{"compound": "AlTa3(210) surface", "space_group": "Pm-3n", "method": "DFT-r2SCAN", "E_vac − EF [eV]": 4.29}
{"compound": "NiPdTe", "space_group": "Pnma", "method": "r2SCAN+rVV10", "D_calc [g/cc]": 9.87, "energy relative to competing phases [meV per atom]": 13, "energy of cohesion [eV/atom]": 4.18, "N(EF) [per eV per atom]": 0.48}